Calculated properties

When monolayer WS2 with an adsorbed Nb_5 cluster (unreacted on the surface) is calculated with r2SCAN+rVV10 (remark: this method missed its lab check; the flat form isn't level), the heaped or upright form energy, taken relative to the flat-lying form is -1.63 eV.

We ran RPBE on a 3-atom Zn cluster on the bare NiAl(110) surface (unreacted on the surface) (remark: the same calculation in r2SCAN+rVV10 missed its lab check) and found that its heaped or upright form energy, taken relative to the flat-lying form is 0.15 eV.

When a 5-atom Mg cluster on the bare ZrN(100) surface (unreacted on the surface) is calculated with RPBE (remark: the same calculation in r2SCAN+rVV10 missed its lab check; a larger cell may hold a lower, longer shape; the program warned about an electronic state), the heaped or upright form energy, taken relative to the flat-lying form is 0.51 eV.

We ran DFT (PBEsol) on a 4-atom Ta cluster on monolayer MoTe2 (unreacted with the surface) (remark: the same calculation in r2SCAN+rVV10 missed its lab check; the flat form isn't level) and found that its heaped or upright form energy, taken relative to the flat-lying form is -0.77 eV.

We ran DFT (PBEsol) on the Au_4 cluster on a 1T-SnS2 monolayer (unreacted on the surface) (remark: the same calculation in r2SCAN+rVV10 missed its lab check) and found that its heaped or upright form energy, taken relative to the flat-lying form is -0.40 eV.

We ran DFT (PBEsol) on a 4-atom Ru cluster on β-Si3N4(10-10) with 4.5 NH2 and 4.5 NH per nm² (unreacted on the surface) (remark: the same calculation in r2SCAN+rVV10 missed its lab check; may include a change of the surface itself; an atom lies within the surface; a lower flat form between the capping groups may have been missed; rests on an intact structure that is metastable against reacting with the surface) and found that its heaped or upright form energy, taken relative to the flat-lying form is -1.14 eV.

We ran r2SCAN+rVV10 on Ag_6/m-HfO2(-111) with 2.3 terminal OH/nm² and 2.3 bridging OH/nm² (unreacted on the surface) (remark: this method missed its lab check) and found that its heaped or upright form energy, taken relative to the flat-lying form is -0.30 eV.

We ran r2SCAN+rVV10 on Re_3 on the α-cristobalite SiO2(101) surface, surface F concentration 4.9 nm⁻² (unreacted on the surface) (remark: this method missed its lab check; rests on an intact structure that is metastable against reacting with the surface) and found that its heaped or upright form energy, taken relative to the flat-lying form is -0.13 eV.

We ran DFT (PBEsol) on a 3-atom Sn cluster on monolayer 1T-HfS2 (unreacted with the surface) (remark: the same calculation in r2SCAN+rVV10 missed its lab check) and found that its heaped or upright form energy, taken relative to the flat-lying form is 0.65 eV.

We ran r2SCAN+rVV10 on a 6-atom tungsten nucleus on the graphene surface (unreacted on the surface) (remark: this method missed its lab check) and found that its heaped or upright form energy, taken relative to the flat-lying form is -3.81 eV.

We ran DFT (PBEsol) on a 2-atom Nb cluster on monolayer MoSe2 (unreacted with the surface) (remark: the same calculation in r2SCAN+rVV10 missed its lab check; rests on an intact structure that is metastable against reacting with the surface) and found that its heaped or upright form energy, taken relative to the flat-lying form is 1.00 eV.

When an adsorbed Pd4 cluster on otherwise adsorbate-free wurtzite ZnO(10-10) (unreacted on the surface) is calculated with HSE06+D3(BJ)//r2SCAN+rVV10 (remark: the same calculation in r2SCAN+rVV10 missed its lab check; the flat form isn't level), the heaped or upright form energy, taken relative to the flat-lying form is -0.21 eV.

We ran r2SCAN+rVV10 on Re2/Ag(111) (unreacted on the surface) (remark: this method missed its lab check) and found that its heaped or upright form energy, taken relative to the flat-lying form is 1.10 eV.

When a 4-atom Re cluster on the hydroxylated α-Al2O3(0001) surface (bridging OH density 15.3 nm⁻²) (unreacted on the surface) is calculated with r2SCAN+rVV10 (remark: this method missed its lab check; the flat form isn't level), the heaped or upright form energy, taken relative to the flat-lying form is -0.08 eV.

When a supported Rh_3 cluster on bare m-WO3(001) (unreacted on the surface) is calculated with r2SCAN+rVV10 (remark: this method missed its lab check; an atom lies within the surface; the flat form isn't level), the heaped or upright form energy, taken relative to the flat-lying form is 0.56 eV.

We ran DFT (PBEsol) on Zn5/Ir(111) (unreacted on the surface) (remark: the same calculation in r2SCAN+rVV10 missed its lab check) and found that its heaped or upright form energy, taken relative to the flat-lying form is 0.59 eV.